DFT results

An O atom (bonded to 3 Ga at 1.84 to 1.91 Å) in amorphous InGaO_x (In/Ga = 1/5) (defect-free, melt-quenched sample 5) was studied in r2SCAN meta-GGA (remark: such values missed their lab check; a learned potential made the glass), where its quadrupole coupling C_Q of ¹⁷O equals 3.60 MHz and its field-gradient asymmetry η equals 0.66.
An O atom (bonded to 2 In and 2 Zn; 3.31 Å from the defect) at interstitial H (charge -1; as a hydroxyl; nearest metals Zn at 2.3 Å, In at 2.4 Å, Zn at 2.5 Å, Zn at 2.6 Å and In at 3.1 Å) in amorphous InZnO_x (In/Zn = 1/2) was studied in HSE06 on r2SCAN geometries (remark: such values missed their lab check; a learned potential made the glass; it may ionize in a larger cell; metals trap two of the electrons, and in HSE06 such forms are almost never as stable as charge +1; includes a lasting rearrangement of the glass), where its quadrupole coupling C_Q of ¹⁷O equals 2.72 MHz.
Within HSE06 on r2SCAN geometries, an O atom (bonded to 4 Zn; 2.50 Å from the defect) at an O vacancy with one H 4.0 Å away (charge -1; as H on metal; the missing O was bonded to 4 Zn; the metals nearest to the vacant site are In at 1.9 Å, Zn at 2.0 Å, Zn at 2.0 Å, Zn at 2.0 Å and In at 3.2 Å) in amorphous InZnO_x (In/Zn = 1/5) (remark: such values missed their lab check; a learned potential made the glass; it may ionize in a larger cell; metals trap two of the electrons, and in HSE06 such forms are almost never as stable as charge +1; the sign means little, as η is near 1) is found to have a quadrupole coupling C_Q of ¹⁷O of -2.74 MHz.
An O atom (bonded to 1 In and 2 Ga at 1.83 to 2.20 Å) in amorphous InGaO_x (In/Ga = 1/2) (defect-free, melt-quenched sample 4) was studied in HSE06 on r2SCAN geometries (remark: such values missed their lab check; a learned potential made the glass), where its quadrupole coupling C_Q of ¹⁷O equals 4.50 MHz.
Within HSE06 on r2SCAN geometries, an O atom (bonded to 2 In and 1 Ga at 1.86 to 2.19 Å) in amorphous InGaO_x (In/Ga = 3/1) (defect-free, melt-quenched sample 5) (remark: such values missed their lab check; a learned potential made the glass) is found to have a quadrupole coupling C_Q of ¹⁷O of 4.14 MHz.
Within LAK on r2SCAN geometries, an O atom (bonded to 3 In and 1 Ga; 2.73 Å from the defect) at an O vacancy holding one H (charge +1; as H on metal; the missing O was bonded to 2 In, 1 Ga and 1 Zn; nearest metals Ga at 1.7 Å, In at 2.2 Å, In at 2.5 Å, Zn at 2.5 Å and Ga at 3.2 Å) in amorphous 2:1:3 indium-gallium-zinc oxide (remark: such values missed their lab check; a learned potential made the glass) is found to have a quadrupole coupling C_Q of ¹⁷O of 3.77 MHz.
Within LAK on r2SCAN geometries, an O atom (bonded to 2 In and 2 Zn; 3.61 Å from the defect) at an O vacancy holding one H (charge +1; as H on metal; the missing O was bonded to 2 In and 2 Zn; nearest metals Zn at 1.7 Å, In at 2.0 Å, In at 2.6 Å, Zn at 2.8 Å and Zn at 3.0 Å) in amorphous 5:1:6 indium-gallium-zinc oxide (remark: such values missed their lab check; a learned potential made the glass) is found to have a quadrupole coupling C_Q of ¹⁷O of 1.85 MHz.
An O atom (bonded to 1 In, 1 Ga and 2 Zn; 3.88 Å from the defect) at an O vacancy holding one H (charge -1; as H on metal; the missing O was bonded to 1 Ga and 3 Zn; nearest metals Ga at 1.8 Å, Zn at 2.0 Å, Zn at 2.0 Å, Zn at 2.6 Å and In at 3.3 Å) in amorphous 1:3:6 indium-gallium-zinc oxide was studied in HSE06 on r2SCAN geometries (remark: such values missed their lab check; a learned potential made the glass; it may ionize in a larger cell; metals trap two of the electrons, and in HSE06 such forms are almost never as stable as charge +1), where its quadrupole coupling C_Q of ¹⁷O equals 2.87 MHz.
An O atom (bonded to 2 Ga and 1 Zn; to 1 In, 2 Ga and 1 Zn without the defect; 3.20 Å from the defect) at an O vacancy with one H 2.6 Å away (charge -1; as H on metal; the missing O was bonded to 2 In and 1 Zn; the metals nearest to the vacant site are In at 1.5 Å, In at 1.9 Å, Zn at 3.3 Å, Zn at 3.4 Å and Zn at 3.5 Å) in low-density a-InGaZnO4 (ρ = 5.53 g/cm³) was studied in LAK on r2SCAN geometries (remark: such values missed their lab check; a learned potential made the glass; the structure isn't a minimum in HSE06; metals trap two of the electrons, and in HSE06 such forms are almost never as stable as charge +1), where its quadrupole coupling C_Q of ¹⁷O equals 3.37 MHz.
An O atom (bonded to 2 In and 1 Zn; 3.91 Å from the defect) at interstitial H (charge +1; as a hydroxyl; nearest metals In at 2.5 Å, Zn at 2.5 Å, In at 2.6 Å, In at 2.8 Å and In at 3.0 Å) in amorphous 4:1:1 indium-gallium-zinc oxide was studied in LAK on r2SCAN geometries (remark: such values missed their lab check; a learned potential made the glass), where its quadrupole coupling C_Q of ¹⁷O equals 3.95 MHz.
Within HSE06 on r2SCAN geometries, an O atom (bonded to 2 In and 1 Ga; 3.04 Å from the defect) at an O vacancy (charge 0; the missing O was bonded to 3 In and 1 Ga; nearest metals In at 1.6 Å, In at 2.0 Å, Ga at 2.4 Å, In at 2.4 Å and In at 3.7 Å) in amorphous InGaO_x (In/Ga = 1/1) (remark: such values missed their lab check; a learned potential made the glass) is found to have a quadrupole coupling C_Q of ¹⁷O of 5.43 MHz.
Within r2SCAN meta-GGA, an O atom (bonded to 3 Ga at 1.82 to 2.06 Å) in amorphous Ga2O3 (defect-free, quenched sample 8) (remark: such values missed their lab check; a learned potential made the glass) is found to have a quadrupole coupling C_Q of ¹⁷O of 6.17 MHz and a field-gradient asymmetry η of 0.35.
Within LAK on r2SCAN geometries, an O atom (bonded to 1 In, 1 Ga and 1 Zn; 3.50 Å from the defect) at an O vacancy holding two H (charge +2; as one H on metal and a hydroxyl; the missing O was bonded to 2 In and 2 Zn; nearest metals Zn at 1.9 Å, In at 2.2 Å, In at 2.5 Å, Zn at 2.6 Å and Ga at 3.3 Å) in amorphous 1:1:2 indium-gallium-zinc oxide (remark: such values missed their lab check; a learned potential made the glass) is found to have a quadrupole coupling C_Q of ¹⁷O of 4.88 MHz.
Within HSE06 on r2SCAN geometries, an O atom (bonded to 2 Ga and 1 Zn; to 2 Ga and 2 Zn without the defect; 3.52 Å from the defect) at interstitial H (charge -1; as a hydroxyl; nearest metals Zn at 2.4 Å, Zn at 2.5 Å, In at 2.7 Å, In at 3.0 Å and Zn at 3.1 Å) in amorphous In-Ga-Zn oxide (In:Ga:Zn = 5:1:3) (remark: such values missed their lab check; a learned potential made the glass; it may ionize in a larger cell; metals trap two of the electrons, and in HSE06 such forms are almost never as stable as charge +1) is found to have a quadrupole coupling C_Q of ¹⁷O of 5.04 MHz.
An O atom (bonded to 3 In; to 4 In without the defect; 2.60 Å from the defect) at an O vacancy (charge +2; the missing O was bonded to 4 In; nearest metals In at 2.4 Å, In at 2.4 Å, In at 2.6 Å, In at 2.7 Å and In at 3.6 Å) in amorphous InZnO_x (In/Zn = 5/1) was studied in r2SCAN meta-GGA (remark: such values missed their lab check; a learned potential made the glass), where its quadrupole coupling C_Q of ¹⁷O equals 5.12 MHz and its field-gradient asymmetry η equals 0.35.
An O atom (bonded to 3 In; to 4 In without the defect; 2.86 Å from the defect) at an O vacancy holding two H (charge 0; as two H on metals; the missing O was bonded to 4 In; nearest metals In at 2.1 Å, In at 2.2 Å, In at 2.4 Å, In at 2.9 Å and In at 3.9 Å) in amorphous In2O3 (a-In2O3) was studied in r2SCAN meta-GGA (remark: such values missed their lab check; a learned potential made the glass), where its quadrupole coupling C_Q of ¹⁷O equals -2.34 MHz and its field-gradient asymmetry η equals 0.69.